According to HSE06+D3, BOF [Pmn21, #31] has a magnetic moment of 0.00 μ_B/atom.